Simulation summary

[r2SCAN] InGaZnO₄ in the amorphous phase, In atom (bonded to 6 O; 2.48 Å from the defect) at interstitial H (charge +1; as a hydroxyl; nearest metals In at 2.5 Å, Zn at 2.5 Å, Zn at 2.5 Å, Ga at 2.8 Å and Zn at 3.1 Å) (remark: not checked against measurements; a learned potential made the glass; without the cell's charged background, about 0.2 eV higher per unit of positive charge; with the core hole its sign may differ): initial-state In 1s binding-energy shift (relative to its element's mean in the defect-free film) = -0.02 eV, initial-state In 1s binding-energy shift (relative to the same atom without the defect) = 0.34 eV